| Formula | Symmetry | Case | Theory | Remark | Result |
|---|---|---|---|---|---|
| Ba₅Ga₅Si | P-6m2 | neutral Si-on-Ga antisite defect (4-fold site), 33 atoms per supercell, pure elements as reference | GGA-PBEsol | - | ΔEf 0.1 eV |
| LaAu3Al3 | Pmmn | (010) surface, 10.6 Å film | HSE12 | - | vacuum work function 4.1 eV |
| TiW₄ | I4/m | (100) surface plane, film 10.6 angstroms in thickness | LDA | doubtful: it includes the strain energy of another functional's geometry | surface energy γ 4.0 J/m² |
| Ba₂IrO₄ | I4/mmm | (100) surface plane, film 8.0 angstroms in thickness | HSE06 | doubtful: it includes the strain energy of another functional's geometry | surface energy γ 0.9 J/m² |
| Ca₂Ir₃Si | R-3m | - | HSE06 | - | density of states within about 0.4 eV of the Fermi energy 0.417 states/eV per atom |
| Sc₃Rh₂Pt | P4/mmm | (110) surface plane, film 9.1 angstroms in thickness | HSE06 | doubtful: it includes the strain energy of another functional's geometry | surface energy γ 1.5 J/m² |
| KLi2AcBi2 | P-3m1 | (11-20) surface, 4.9 Å film | r²SCAN+SOC | doubtful: it includes the strain energy of another functional's geometry | surface energy γ 0.5 J/m² |
| cubic diamond (C) | - | substitutional Be impurity, 1 of 54 replaced | GGA-PBEsol | doubtful | power reflection coefficient at 589 nm 5.586 %; index of refraction n for 589 nm light 1.580; k (589 nm) 0.195; index of refraction n for 193 nm light 2.939; k (193 nm) 0.191 |
| Ca₂TiRh₄As₃ | P-4m2 | P substituting for As (4-fold site), 1 of 9 replaced | HSE06 | - | density of states within about 0.4 eV of the Fermi energy 0.426 states/eV per atom |
| alpha-Ge₃N₄ | - | B substituting for Ge (site 2 of 2), 1 of 12 replaced | r²SCAN | - | a-axis lattice constant 8.099 Å; unit-cell parameter c 5.843 Å; mean dopant–neighbour distance over the 4 closest atoms 1.609 Å; volumetric strain based on volume per atom -4.011 % |
| TiCo2Pt | P4/mmm | - | SOGGA | - | density of states within about 0.4 eV of the Fermi energy 1.053 states/eV per atom |
| Ti₂VMo₅N₄ | Pmm2 | neutral Ti-on-Mo antisite defect (site 1 of 5), cell size N_atoms = 24 | r²SCAN | - | density of states within about 0.4 eV of the Fermi energy 0.517 states/eV per atom |
| MgGa₃ | Pm-3m | (111) surface plane, film 11.9 angstroms in thickness | r²SCAN | - | average nearest-neighbour interatomic distance 2.888 Å; distance between the top and bottom atomic planes of the slab 9.564 Å; minimum nearest-neighbour distance 2.865 Å |
| HfPt₃Se₅Te₃ | P3m1 | Sb substituting for Se (site 4 of 5), 1 of 15 replaced | r²SCAN | - | density of states within about 0.4 eV of the Fermi energy 0.266 states/eV per atom |
| ordered Cs₀.₅K₀.₅MgSb | P4mm | neutral Cs-on-K antisite defect, cell size N_atoms = 24 | r²SCAN | - | mean outward relaxation of the nearest neighbours around the defect 0.007 Å; largest displacement magnitude among host-lattice atoms 0.033 Å |
| Cs₂Pt₃Te₄ | Fmmm | (110) surface plane, film 12.1 angstroms in thickness | r²SCAN | - | vacuum work function 4.0 eV |